Simulation summary

Calculations on Va_S^{×} (next to 2 Mo and 1 V) in V2ReMoS8 (space group No. 25) (24-atom simulation cell, with respect to the elemental phases) with PET-OMat-S (machine-learned potential) (remark: doubtful: it includes the strain energy of another functional's geometry) yield a ΔEf of 2.60 eV.

Calculations on a neutral Rh-on-Lu antisite (8-fold site) in Lu5Rh3 (space group P63/mcm) (32-atom cell, Rh-rich) with r2SCAN yield a ΔEf of -1.37 eV.

Calculations on a neutral S-on-Al antisite in Zr3AlS (space group Cmcm) (30-atom cell, from the pure elements) with PET-OMat-S (machine-learned potential) (remark: doubtful: it relaxed to a cell whose proportions differ from the given one's by over 8%) yield a ΔEf of -1.50 eV.

With r²SCAN+rVV10, we obtain for Co_Cu^{×} (next to 10 Co and 2 Cu) in Co5NiCu2 (space group No. 25) (32-atom simulation cell, with respect to the elemental phases) (remark: doubtful: it includes the strain energy of another functional's geometry) a ΔEf of -0.39 eV.

With PBEsol, we obtain for Ru_Li^{×} in LiRuO3 (space group No. 12) (30-atom simulation cell, with respect to the elemental phases) a ΔEf of 2.52 eV.

With PBEsol, we obtain for a neutral Ti vacancy in ZrTi2TaGe2 (space group P4mm) (24-atom cell, from the pure elements) a ΔEf of 1.97 eV.

Calculations on Vac_Ba^{×} in BaZnIn3 (space group No. 107) (25-atom simulation cell, with respect to the elemental phases) with r2SCAN yield a ΔEf of 3.35 eV.

With PET-OMat-S (machine-learned potential), we obtain for Vac_Hg^{×} (next to 2 Se and 2 Te) in Hg3SSeTe (space group No. 44) (30-atom simulation cell, with respect to the elemental phases) a ΔEf of 1.07 eV.